Q: What does r²SCAN give for HfZrCa2O6 [Fm-3m] (on the lattice of Sr2ZrHfO6)?
A: The mean electron mass is 0.54 m_e.

Q: What does GGA-PBE give for MgK2O2 [Immm]?
A: The mean electron mass is 0.36 m_e.

Q: What does GGA-PBEsol give for Al2YLaO6 [P-3m1]?
A: The mean electron mass is 0.41 m_e.

Task: estimate the GGA-PBEsol result for Cd3TeO6 [P21/c] (+2% biaxial strain in the (001) plane).
Answer: mean electron mass 0.16 m_e

Q: What does GGA-PBEsol give for Zr7Ba2O16 [R-3] (remark: doubtful)?
A: The mean electron mass is 1.82 m_e.

Task: estimate the r²SCAN result for SnSi2C3 [Cm] (-1.5% biaxial strain in the (001) plane).
Answer: mean electron mass 0.31 m_e

Q: What does r²SCAN give for NbTaNa2O6 [R-3] (remark: doubtful)?
A: The mean electron mass is 0.50 m_e.

Q: What does GGA-PBE give for GaSc3YN5 [R3m] (on the lattice of YSc3InN5)?
A: The mean electron mass is 0.32 m_e.

Q: What does GGA-PBEsol give for NaLuS2 [R-3m]?
A: The mean electron mass is 0.49 m_e.

Q: What does GGA-PBE give for In4ScAl3N8 [Cm]?
A: The mean electron mass is 0.17 m_e.

Task: estimate the GGA-PBE result for Zn4CdS5 [I-4m2] (+2% biaxial strain in the (110) plane).
Answer: mean electron mass 0.16 m_e

Q: What does SCAN give for KYSn2O6 [Fm-3m]?
A: The mean electron mass is 0.24 m_e.

Q: What does DFT-LDA give for Rb2LiBiCl6 [P4/mmm] (on the lattice of Cs2LiBiCl6)?
A: The mean electron mass is 0.20 m_e.

Q: What does RPBE give for 2H-CuGaO2 [P63/mmc] (+3% biaxial strain in the (0001) plane)?
A: The mean electron mass is 0.46 m_e.

Task: estimate the rev-vdW-DF2 result for Ge2TeSe [Pmc21].
Answer: mean electron mass 0.24 m_e

Task: estimate the DFT-LDA result for Sn3CdO4 [P4mm].
Answer: mean electron mass 0.94 m_e

Q: What does rev-vdW-DF2 give for Mo2W2Se3Te5 [P3m1] (+3.38% shear strain between [1-100] and [0001]) (remark: doubtful)?
A: The mean electron mass is 0.58 m_e.

Task: estimate the GGA-PBEsol result for Mg2SSe [P4/mmm] (+1.5% uniaxial strain along [110]).
Answer: mean electron mass 0.31 m_e

Task: estimate the r²SCAN result for BrF3 [Cmc21] (+3% uniaxial strain along [001], other dimensions held).
Answer: mean electron mass 1.61 m_e

Q: What does GGA-PBE give for KCsH4SO5 [Cm]?
A: The mean electron mass is 1.06 m_e.

Task: estimate the GFN1-xTB (tight binding) result for Ge2Si [I-4m2] (remark: doubtful).
Answer: mean electron mass 0.28 m_e

Task: estimate the PBE+D3(BJ) result for Hf4S7Se [P3m1] (-2.25% biaxial strain in the (0001) plane, other dimensions held).
Answer: mean electron mass 0.41 m_e

Q: What does GGA-PBEsol give for tetragonal barium titanate [P4mm]?
A: The mean electron mass is 0.59 m_e.
Measurements on it find an electron mass of 6.5 m_e (n-type).

Q: What does PBE+D3(BJ) give for HgCdPCl [Pmm2] (+2.4% biaxial strain in the (010) plane, other dimensions held)?
A: The mean electron mass is 0.17 m_e.

Q: What does TPSS give for Zn2CdS3 [P3m1] (-1.2% uniaxial strain along [1-100])?
A: The mean electron mass is 0.16 m_e.

Task: estimate the GGA-PBEsol result for Cu6TaVSe8 [P-4m2] (+1% biaxial strain in the (001) plane).
Answer: mean electron mass 1.34 m_e

Q: What does GGA-PBEsol give for scheelite SrWO4 [I41/a]?
A: The mean electron mass is 2.81 m_e.

Task: estimate the GGA-PBEsol result for CdZnGa4O8 [F-43m] (+2.4% uniaxial strain along [110]).
Answer: mean electron mass 0.21 m_e

Task: estimate the LDA (VWN) result for HfZrO4 [R-3m].
Answer: mean electron mass 0.86 m_e

Q: What does optB88-vdW give for BaSnO2 [P4mm]?
A: The mean electron mass is 0.38 m_e.

Task: estimate the GGA-PBE result for sinoite (disilicon dinitride oxide) (-1.2% uniaxial strain along [100]).
Answer: mean electron mass 0.47 m_e

Q: What does GGA-PBE give for InScO3 [R32]?
A: The mean electron mass is 0.36 m_e.